First-principles data

* Nb₅Cr₄Al (110) (P4/mmm, #123), 8.8 Å film: HSE work function φ 4.68 eV
* Sc₃Ru₂Ir (110) (P4/mmm, #123), 9.0 Å film: r2SCAN-L electronic DOS in a window of about ±0.2 eV centered on the Fermi energy 0.780 states/eV per atom
* Na2YScSe4 (P2/m): PET-OMat-S (machine-learned potential) average volume per atom 24.8 Å³/atom
* FePd₉Ag₂ (P4/mmm, #123), gold-for-silver substitution, 1 in 4: r²SCAN lattice constant a 3.930 Å, unit-cell edge length c 11.74 Å, doped-site bond distance d_avg, averaged over the 12 nearest neighbours 2.802 Å, lattice volume change on a per-atom basis 0.092 %
* L11 PtCu (R-3m), Au substituting for Pt, 1 in 16: HSE (remark: doubtful) substitutional energy 0.49 eV
* La₂Sn₂O₇ pyrochlore: DD-RSH-CAM computed largest eigenvalue gap in the neighborhood of the Fermi level 5.657 eV, computed HOMO-LUMO gap 5.657 eV [experiment: optical gap = 3.93 eV (cubic, hydrothermal powder, 13 nm crystallites, from absorption edge, UV-vis diffuse reflectance)]
* ordered Rb₀.₅K₀.₅LiSe (P4mm, #99), chlorine-for-selenium substitution (site 2 of 2), 1 in 8: r²SCAN (remark: doubtful) doped-site bond distance d_avg, averaged over the 4 nearest neighbours 2.603 Å
* CdHg3S4 (Pm-3m): r2SCAN+rVV10 average volume per atom 20.7 Å³/atom
* L12 Fe₃Ga: AM05 electronic DOS in a window of about ±0.4 eV centered on the Fermi energy 0.704 states/eV per atom, spin polarization near EF -21.03 %, largest local spin magnetic moment μ_spin 2.313 Bohr magnetons [experiment: Fe3Ga (Fm-3m): ordered moment = 2.18 μB (for Fe, 298 K, site D)]
* YPtSi (Pnma, #62), zirconium-for-yttrium substitution, 1 in 8: optB88-vdW electronic DOS in a window of about ±0.4 eV centered on the Fermi energy 0.411 states/eV per atom
* Ca₆Mg₂N (Fm3̄m, #225), neutral nitrogen vacancy, 36-atom cell, from the pure elements: LDA (remark: doubtful: it includes the strain energy of another functional's geometry) formation enthalpy 3.22 eV
* Li₂CuTaTe₄ (P4̄2m, #111): evGW@r2SCAN computed energy band gap 2.79 eV
* RhTeBr (P21/m): rVV10 formation enthalpy -0.52 eV/atom
* K3ZnF6 (I4/m), Sr substituting for K (8-fold site), 1 in 9: HSE substitutional energy -6.64 eV
* MgLaCu2, (10-10) film, about 8 Å thick: GGA-PBEsol computed energy band gap 0.00 eV
* PdAuSn (110) (I4mm, #107), 7.5 Å film: LDA electronic DOS in a window of about ±0.2 eV centered on the Fermi energy 0.444 states/eV per atom
* Y₃Zr₂N₄ (P3̄m1, #164), tin-for-zirconium substitution, 1 in 8: r²SCAN electronic DOS in a window of about ±0.4 eV centered on the Fermi energy 0.391 states/eV per atom
* Co₄ZrNbGe₄ (Cmmm, #65): GGA-PBEsol longitudinal sound speed in the polycrystalline material 5.950 km/s, aggregate shear-wave velocity VS 3.162 km/s, Debye temperature from elastic wave velocities 438.1 K
* BaAu₄As₂ (100) (C2/m, #12), 12.0 Å film: HISS computed energy band gap 0.00 eV
* RbMgH₂F (P4/mmm, #123), neutral interstitial hydrogen, 40-atom cell, from the pure elements: HSE (remark: doubtful: it includes the strain energy of another functional's geometry) formation enthalpy 2.94 eV
* TlNbOF₄ (100) (C2, #5), 9.3 Å film: r²SCAN computed smallest valence-to-conduction band gap at the same k-point 4.874 eV
* BaTiNiAs₂, slab model of the (100) surface, about 12 Å thick: GGA-PBEsol largest local spin magnetic moment μ_spin 0.499 Bohr magnetons
* ordered Mg₀.₅Cd₀.₅S (010) (Pmc2₁, #26), 14.1 Å film: LDA ionization energy 6.56 eV
* ordered PbSe₀.₇₅Te₀.₂₅ (100) (P2₁/m, #11), 10.1 Å film: HSE mean distance to the closest neighbouring atom 2.897 Å, film thickness (nucleus to nucleus) 8.687 Å, shortest interatomic contact 2.842 Å